Simulation summary

Q: What does WC give for Ga2ScAlO6 (P1) (remark: doubtful: it includes the strain energy of another functional's geometry)?
A: The ΔH_mix relative to GaAlO3 (Cm) and GaScO3 (Cm) is 2.374 meV per atom.